Calculated properties

| crystal | symmetry | theory | electron effective mass along [100] [mₑ] | effective electron mass in the c direction [mₑ] | conduction-band effective mass along b [mₑ] |
|---|---|---|---|---|---|
| orthorhombic MgBa₂AsP | Cmc2₁ | r2SCAN+rVV10 | 0.24 | 0.76 | 0.97 |